Computed values

DFT-HSE06 run on cubic Sn3LaBa4O12 [Im-3m, no. 229], Ge_Sn defect, 1 out of 6 finished: density of states within about 0.4 eV of the Fermi level = 0.510 states/eV per atom
DFT-HSE06 run on trigonal SnFe2Sr3O9 [P-3, no. 147] finished: density of states within about 0.4 eV of the Fermi level = 0.053 states/eV per atom, spin polarisation near the Fermi level = 94.12 %, largest spin moment on one atom = 3.643 μB
DFT-PBEsol run on In7GaP3As5 [P1], neutral P vacancy (site 1 of 3), 32-atom cell finished: calculated gap between filled and empty levels = 0.000 eV
rVV10 run on monoclinic GaS [C2/m, no. 12], freestanding sheet, number of layers: 2 finished: electron effective mass = 0.28 electron masses
MS1 run on ScHf5N5 [P-1], C substituting for N (site 2 of 3), 1 in 15 finished: density of states within about 0.4 eV of the Fermi level = 0.305 states/eV per atom
DFT-r2SCAN run on orthorhombic HfSi6C7 [Imm2, no. 44] finished: volume = 11.0 Å³ per atom
DFT-PBEsol run on Fe4SiGe3 [R3] finished: calculated band gap = 0.00 eV
SOGGA11 run on CaZnO2 [P3121], Ag substituting for Zn, 1 in 9 finished: net spin moment of the cell = 1 μB, largest spin moment on one atom = 0.319 μB
HSEsol run on orthorhombic GaInSe3 [Cmc21, no. 36], freestanding sheet, layer count 1 finished: calculated smallest direct gap = 2.148 eV, hole mass (harmonic mean over directions) = 0.497 m_e
PET-OMat-S (machine-learned potential) run on ZrSb [Cmcm], neutral Sb vacancy (9-fold site), 36-atom cell, Sb-rich finished: formation energy = 2.86 eV
rev-vdW-DF2 run on Hf2Zr2Ti3N7 [R3m] finished: density of states within about 0.4 eV of the Fermi level = 0.373 states/eV per atom
DFT-HSE06 run on hexagonal CoTiSi [P-62m, no. 189], Ag_Si defect (next to 3 Co and 6 Ti), 1 out of 9 finished: substitution energy = 4.16 eV